Computed values

clean Ru(0001), F atom (bonded to C; F-C 1.35 Å; one of 3 alike) of intact adsorbed hexafluoroacetylacetone (enol), adsorbate coverage of 0.99 per nm²; r²SCAN+rVV10; z coordinate relative to the highest non-hydrogen atom of the slab without adsorbate: 3.2 Å